Calculated properties

## LiYPCl [R3m], +2.25% biaxial strain in the (0001) plane
r²SCAN+rVV10 results
conduction-band effective mass: 0.86 m_e

## hexagonal AgSn [P63/mmc]
LDA results
atomic volume: 22.0 Å³/atom

## orthorhombic MoNb2N3 [Immm]
MACE-MPA-0 (machine-learned potential) results
atomic volume: 11.0 Å³/atom

## rhombohedral BaPb3 [R-3m], -2.25% equibiaxial strain in (0001), other strain components zero
PBEsol results
remark: doubtful
strain energy Es: 8.614 meV atom⁻¹

## trigonal Cs2RbGe3I9 [P-3m1]
r²SCAN results
atomic volume: 41.7 Å³/atom

## CaIrO3-type sodium magnesium trifluoride
PBEsol results
low-frequency dielectric constant: 6.3

## tetragonal AlH2F [P4/mmm]
PBEsol results
atomic volume: 10.6 Å³/atom

## tetragonal BaCaHf2O6 [P4mm]
LDA results
conduction-band effective mass: 0.55 m_e

## rhombohedral potassium niobium oxide, ε_[11-20] = -0.8%, uniaxial
GW (G₀W₀@PBE) results
calculated direct gap Eg,dir: 4.602 eV

## orthorhombic barium magnesium tetrafluoride (BaMgF4) [Pmn21]
PBE results
D_calc: 4.236 g/cm3
mean nearest-neighbor separation: 2.132 Å
a-axis lattice constant: 4.102 Å
lattice parameter b: 6.090 Å
cell parameter along the c axis: 7.456 Å
mean distance d_avg of the 9 nearest atoms from the Ba site: 2.734 Å
experimental value: BaMgF4 (orthorhombic, Cmc21): density = 4.539 g/cm³ (293 K, X-ray density)

## hexagonal ordered TiSi0.5Ge0.5 [P-6m2], (11-20)-plane biaxial strain: -2%
PBEsol results
a-axis lattice constant: 3.454 Å
cell parameter along the c axis: 6.337 Å
D_calc: 4.855 g/cm3
mean nearest-neighbor separation: 2.551 Å
shortest Ti nearest-neighbour distance: 2.541 Å
longest Ti–neighbour distance in the first coordination sphere: 2.591 Å

## orthorhombic ZrMo3Fe3Ge6 [Cmm2], [010]–[100] shear strain: +2.4%
PBE results
remark: not the ground state
density of electronic states g(E) within roughly 0.4 eV on either side of the Fermi level: 0.632 states/eV per atom
DOS spin polarization near EF: -21.77 %
largest atomic spin magnetic moment: 2.235 μB
strain energy Es: 2.610 meV atom⁻¹
shear stress: 2.229 GPa

## rhombohedral Rb2Pd3MnO6 [R-3m]
PBE+U results
a-axis lattice constant: 6.089 Å
cell parameter along the c axis: 19.67 Å

## monoclinic HfMoO5 [Pm]
PBE results
remark: without LO-TO splitting
highest optical phonon frequency at Γ: 846 cm⁻¹

## tetragonal ordered Hf0.75Zr0.25O2 [P-42m]
PBEsol results
a-axis lattice constant: 5.036 Å
cell parameter along the c axis: 5.142 Å
D_calc: 9.610 g/cm3
mean nearest-neighbor separation: 2.057 Å
longest Hf–neighbour distance in the first coordination sphere: 2.060 Å

## rhombohedral TiNbCSi [R3m]
PBEsol results
density of electronic states g(E) within roughly 0.2 eV on either side of the Fermi level: 0.584 states/eV per atom
mean Fermi velocity ⟨vF⟩: 4.258 10⁵ m/s

## CsCl-type zirconium cobalt
r²SCAN results
magnetization M: 0.50 μB per atom

## tetragonal MgPb2O3 [P4mm]
rev-vdW-DF2 results
direction-averaged hole mass mh (harmonic mean): 1.833 m_e

## Sr2ZrRuO6 [C2/m]
MACE-MPA-0 (machine-learned potential) results
atomic volume: 13.5 Å³/atom

## Ag2I3 [R-3c]
PET-MAD-S 1.6 (machine-learned potential) results
atomic volume: 32.3 Å³/atom

## monoclinic In4YAl3N8 [Cm]
PET-MAD-S 1.6 (machine-learned potential) results
atomic volume: 13.7 Å³/atom

## rhombohedral yttrium monoaluminate (YAlO3) [R-3c]
SevenNet-0 (machine-learned potential) results
E_f: -3.32 eV per atom
experimental value: YAlO3 (perovskite, Pnma): formation enthalpy = -1813.4 kJ/mol (298 K)

## rhombohedral Fe2OSe [R-3m], at the lattice parameters of Cd2OSe
PBEsol results
magnetization M: 1.85 μB per atom

## orthorhombic Ge3Pb5O8 [Imm2], at the lattice parameters of Cd3Pb5O8
PBEsol results
calculated direct gap Eg,dir: 0.986 eV